Calculated properties

HSE06 run on ordered Mg0.75Hg0.25S (#121) finished: theoretical least direct gap = 3.17 eV, theoretical band gap with spin-orbit coupling = 3.15 eV, density = 3.56 g/cm³, energy above competing phases = 16 meV/atom
HSE06 run on BaSrGdBiO6 (P21) finished: theoretical least direct gap = 3.86 eV
HSE06 run on Ga2Si2O7 (#14) finished: theoretical least direct gap = 5.84 eV
HSE06 run on ZnIn2SnO6 (#146) finished: theoretical least direct gap = 3.00 eV, theoretical band gap with spin-orbit coupling = 2.97 eV
r²SCAN+U+rVV10 run on NbMo2O6 (#102) finished: theoretical least direct gap = 1.01 eV
HSE06 run on RbNdW2O8 (#15) (remark: 4f levels left out) finished: theoretical least direct gap = 5.31 eV
HSE06 run on K2HgSnTe4 (#121) finished: theoretical least direct gap = 1.37 eV, theoretical band gap with spin-orbit coupling = 0.94 eV
HSE06 run on CrTiBr6 (#163) finished: theoretical least direct gap = 2.14 eV